Calculated properties

| formula | space group | case | theory | remark | result |
|---|---|---|---|---|---|
| hydrogen-terminated GaN(0001) surface | - | reaction Mg(C5H5)2(g) + H* → MgC5H5* + C5H6(g) (exchange with a surface group; the molecule's C atom bonds to the surface group's H atom, and the rest of the molecule stays on the surface) at a surface Ga atom, 3/4 ML H, 1.05 nm² supercell | r2SCAN+rVV10 | not checked against measurements; other bonds change too | adsorption energy before reaction, E(adsorbed) − E(separated) -1.06 eV; ΔE_rxn from the separated reactants to the separated products 1.02 eV; energy of reaction from isolated reactants to adsorbed products, before any product desorbs 0.22 eV; desorption energy E_des (gaseous product) 0.80 eV |
| the gas-phase dissociative electron attachment e⁻ + MoCl4(NEtMe) → MoCl4 + NEtMe⁻ | - | - | r2SCAN-D4//ωB97X-D3(BJ) | not checked against measurements | thermochemical reaction threshold ΔE(0 K) 1.28 eV |
| hexagonal SnNi3 | - | monocrystalline, zero surface specularity, mean over crystallographic orientations | PBEsol + a Boltzmann size-effect model | not checked against measurements; its bulk resistivity comes from a calculation that missed its lab check | 295 K resistivity of a square nanowire, 5 nm × 5 nm cross-section 46.0 uOhm cm; 295 K resistivity of a square nanowire, 10 nm × 10 nm cross-section 29.5 uOhm cm; 295 K resistivity of a square nanowire, 20 nm × 20 nm cross-section 21.0 uOhm cm; 295 K resistivity of a square nanowire, 50 nm × 50 nm cross-section 16.0 uOhm cm |
| Ru (0001), bare | - | tetrakis(dimethylamido)hafnium adsorbed on a full inhibitor layer of benzenethiol (bound by PhSH → C6H5* + S* + ½ H2; 1.9 per nm²), 10 Pa gas pressure, 1.57 nm² cell | transition-state theory on r2SCAN+rVV10 | not checked against measurements; with estimated vibrations | log₁₀ of the equilibrium fractional surface coverage of the undissociated molecule at 250 °C, reactions excluded -7.2 |
| ZnO | - | N_{O} defect, total spin moment of 2 μB in the +3 charge state and 1 μB in the +2 charge state | HSE06 + one-dimensional multiphonon theory | one charge is never the lowest (negative U); from an extrapolated curve; other routes probably dominate; such values missed their lab check badly, and real capture can be far faster | electron capture cross-section σ_n at 300 K via direct multiphonon emission, defect charge q = +3 before capture 3.5e-15 cm²; electron capture cross-section σ_n at 150 K via direct multiphonon emission, defect charge q = +3 before capture 4.5e-15 cm²; electron capture cross-section σ_n at 450 K via direct multiphonon emission, defect charge q = +3 before capture 2.9e-15 cm²; electron trapping coefficient at 300 K via direct multiphonon emission, trap charge state +3 prior to capture 8.2e-08 cm³/s; activation energy of the electron capture cross-section near 300 K, charge state +3 -0.01 eV |
| TiSi | Pnma | freestanding (100) thin film (t = 0.33 nm), slab of 4 atomic planes cleaved to leave Ti 0.86 Å above the underlying Si plane on each face, conduction along [001] at 300 K | DFT (r2SCAN) | not checked against measurements; very sensitive to the Fermi level | ballistic conductance per unit width at E − E_F = -0.2 eV 3.14 G₀/nm; ballistic conductance per unit width at E − E_F = -0.1 eV 1.62 G₀/nm; ballistic conductance per unit width at E − E_F = +0.1 eV 1.07 G₀/nm; ballistic conductance per unit width at E − E_F = +0.2 eV 1.83 G₀/nm |
| one Ar atom on free-standing pristine monolayer InSe | - | physisorbed | r2SCAN+rVV10 | - | d_⊥ from the sheet midplane 5.88 Å; Ar Bader charge -0.01 e; shortest distance between the guest Ar and the Se atoms of the sheet 3.93 Å; shortest distance between the guest Ar and the In atoms of the sheet 4.48 Å; largest atomic shift in the 2D host lattice 0.01 Å; total spin moment M_s 0.00 μ_B |
| La2O3 | P-3m1 | A-type structure, in tension along [0001], other stresses relaxed | DFT (r2SCAN) | - | effective elastic modulus of the slowest sound wave at tensile strain ε = 15% 2.1 GPa |
| gaseous Rh(SiH3)(CO)3⁻ | - | doublet, anion of: tricarbonyl(silyl)rhodium | ωB97X-D3(BJ) | - | Hirshfeld charge on Rh 0.02 e; Hirshfeld charge of the silyl group -0.28 e; Hirshfeld charge q(CO) of each carbonyl ligand -0.25 e; Hirshfeld spin population on the Rh atom 0.40; Hirshfeld-partitioned spin population of the silyl substituent 0.17; spin population of each coordinated CO from Hirshfeld analysis 0.14 |
| noncentrosymmetric orthorhombic Pca2₁ polymorph of ZrO2 | - | monodomain (001) film at a biaxial strain of +3%, Voigt axes set with 1 on the long axis and 3 on the polarization vector counted from the fluorite structure | DFT (LDA) | not checked against measurements | stress-form piezoelectric constant (e33) -2.62 C m⁻²; stress-form piezoelectric constant (e31) -2.96 C m⁻²; stress-form piezoelectric constant (e32) -2.20 C m⁻²; stress-form piezoelectric constant (e15) -0.61 C m⁻²; stress-form piezoelectric constant (e24) 0.53 C m⁻² |
| dissociation of adsorbed CH3CH2CH3 into adsorbed CH3CH2CH2 and H on Mo(110) | - | - | harmonic transition-state theory on RPBE//rev-vdW-DF2 | the reactant is unbound in this method, so this means little | log₁₀ of the forward rate constant k_f (s⁻¹) at 200 °C 2.3; log₁₀ of the forward rate constant k_f (s⁻¹) at 300 °C 3.9; log₁₀ of the forward rate constant k_f (s⁻¹) at 400 °C 5.1 |
| amorphous InGaZnO4 (cooled at 270 K/ps) | - | In atom (neighbours O at 2.09, 2.09, 2.11, 2.18 and 2.24 Å; nearest metal In at 3.10 Å; 7.96 Å from the defect) at an O vacancy holding one H (charge 0; as H on metal; the missing O was bonded to 2 In, 1 Ga and 1 Zn; nearest metals Ga at 1.8 Å, Zn at 1.8 Å, In at 2.3 Å, In at 3.5 Å and In at 3.6 Å) | LAK on r2SCAN geometries | a learned potential made the glass; this form is never the stable one in HSE06 | spin-up minus spin-down s-electron count in the atomic PAW sphere 0.001 electrons; p-electron spin moment of the atom within its PAW sphere 0.002 electrons; atomic d spin population ρ_d within the PAW radius 0.001 electrons |
| gas-phase reaction ZrF4 + H2O → ZrF3(OH) + HF | - | - | CCSD(T)//PBE0-D3(BJ) | not checked against measurements | ΔH_rxn at 298 K 38.1 kJ/mol |
| baddeleyite-type HfO2 | - | F_{O}-Al_{Hf} associate, lowest-energy structure taken separately for each charge | hybrid DFT (HSE06) | not checked against measurements | lowest eigenvalue of the elastic dipole tensor in charge state 0 (positive for lattice expansion) -10.5 eV; middle principal value of the elastic dipole tensor P_ij at q = 0 (positive = expands the crystal) -5.0 eV; P_1 in the 0 charge state (elastic dipole principal values ordered P_1 ≥ P_2 ≥ P_3, positive for dilatation of the crystal) 0.6 eV |
| bare Cu(111) | - | tetrakis(tert-butoxo)hafnium adsorbed on a full inhibitor layer of aniline (bound by aniline → C6H6N* + ½ H2; 5.4 per nm²), less one molecule per cell,, 1.48 nm² cell | optB88-vdW//r2SCAN+rVV10 | not checked against measurements | E_ads of the molecule (negative = bound) -1.17 eV |
| the reaction Ti(N(CH3)2)2Cl2* + H* → Ti(N(CH3)2)Cl2* + HN(CH3)2* on N/Ti-terminated TiN(100) | - | - | r2SCAN+rVV10//rev-vdW-DF2 | the same calculation in rev-vdW-DF2 missed its lab check; the saddle is only one stage's, and another may be higher; DFT didn't follow the whole path | activation barrier with respect to the separately adsorbed reactants 1.58 eV |